Computed values

| crystal | space group | system | functional | remark | result | measured |
|---|---|---|---|---|---|---|
| SrCaAg | C2/m | - | MS-PBEl | doubtful: it includes the strain energy of another functional's geometry | ΔEf -0.2 eV atom⁻¹ | - |
| Cs3RbK2Sb2 | P3m1 | - | sX-LDA | - | computed energy band gap 0.4 eV | - |
| Ga5As3Se3 | Pmm2 | mercury replacing gallium (HgGa) (next to 3 As and 1 Se), 1 out of 30 | PBEsol | - | computed widest band gap in the vicinity of the Fermi level 0.484 eV; computed E_LUMO − E_HOMO 0.000 eV | undoped Ga2.5As1.5Se1.5 (alloy, sphalerite, F-43m): band gap 1.6 eV (conductivity and Hall vs temperature) |
| MgIn2Ga2 | P4/mbm | - | PBEsol | - | density of states within about 0.4 eV of the Fermi energy 0.444 states/eV per atom | - |
| Ca3HfZr2N6 | C2/m | - | PET-OMat-S (machine-learned potential) | - | ΔEf -1.6 eV atom⁻¹ | - |
| Zn6AgTi7O21 | P1 | closely spaced dopants | r²SCAN | - | shortest Ag–Ag distance 3.526 Å | - |
| CaPb7Se8 | Fmm2 | closely spaced dopants | r²SCAN | - | energy of the pair relative to the two isolated defects -0.007 eV | - |
| Y6ZnGeN8 | P-42m | Al substituting for Ge, 1 in 4 | r²SCAN | - | lattice parameter a 5.103 Å; lattice constant c 10.10 Å; mean dopant-site bond length (CN = 4) 1.974 Å; ΔV_atom/V_atom -0.176 % | - |